Computed values

r2SCAN+rVV10 predicts that tetragonal Hg2PaBr5 [I4/mmm] has an electrons per atom (filled shells, Hg 5d) of 10, a band centre from the Fermi level (filled shells, Hg 5d) of -6.44 eV, an electrons per atom (filled shells, Pa 6d) of 2.5, an electrons per atom (filled shells, Pa 5f) of 1.8, a band centre from the Fermi level (filled shells, Pa 5f) of -2.02 eV and an electrons per atom (filled shells, Br 4p) of 5.2.

r²SCAN gives orthorhombic Ta3WRu [Cmcm] an electrons per atom (filled shells, Ta 5d) of 3.9, a band centre from the Fermi level (filled shells, Ta 5d) of -2.66 eV, an electrons per atom (filled shells, W 5d) of 5.2, a band centre from the Fermi level (filled shells, W 5d) of -2.36 eV, an electrons per atom (filled shells, Ru 4d) of 7.2 and a band centre from the Fermi level (filled shells, Ru 4d) of -3.25 eV.

r2SCAN+rVV10 gives monoclinic La4Sb3S [P2/c] an electrons per atom (filled shells, La 5d) of 2.0, an electrons per atom (filled shells, La 4f) of 0.2, a band centre from the Fermi level (filled shells, La 4f) of -1.92 eV, an electrons per atom (filled shells, Sb 5s) of 1.5, a band centre from the Fermi level (filled shells, Sb 5s) of -9.06 eV and an electrons per atom (filled shells, Sb 5p) of 3.7.

r2SCAN+rVV10 gives monoclinic Ba2LaIn2Sb4 [C2/m] an electrons per atom (filled shells, Ba 5p) of 6.0, a band centre from the Fermi level (filled shells, Ba 5p) of -14.69 eV, an electrons per atom (filled shells, La 5d) of 2.0, an electrons per atom (filled shells, La 4f) of 0.2, a band centre from the Fermi level (filled shells, La 4f) of -1.72 eV and an electrons per atom (filled shells, In 5s) of 1.2.

r2SCAN+rVV10 predicts that rocksalt LaAs has an electrons per atom (filled shells, La 5d) of 1.9, an electrons per atom (filled shells, La 4f) of 0.2, a band centre from the Fermi level (filled shells, La 4f) of -1.15 eV, an electrons per atom (filled shells, As 4s) of 1.6, a band centre from the Fermi level (filled shells, As 4s) of -9.53 eV and an electrons per atom (filled shells, As 4p) of 3.9.

r²SCAN gives C15 TbMn2 [Fd-3m] an electrons per atom (filled shells, Tb 5d) of 2.5, a band centre from the Fermi level (filled shells, Tb 5d) of -1.68 eV, an electrons per atom (filled shells, Mn 3d) of 5.5 and a band centre from the Fermi level (filled shells, Mn 3d) of -3.33 eV.

r2SCAN+U predicts that spinel Ni2GeO4 has an electrons per atom (filled shells, O 2p) of 5.1 and a band centre from the valence band top (filled shells, O 2p) of -3.45 eV.

r2SCAN+rVV10 predicts that monoclinic Cs2PaI4Br2 [C2/m] has an electrons per atom (filled shells, Cs 5p) of 6.0, a band centre from the valence band top (filled shells, Cs 5p) of -8.82 eV, an electrons per atom (filled shells, Pa 6d) of 2.4, an electrons per atom (filled shells, Pa 5f) of 1.8, a band centre from the valence band top (filled shells, Pa 5f) of -1.07 eV and an electrons per atom (filled shells, I 5p) of 5.4.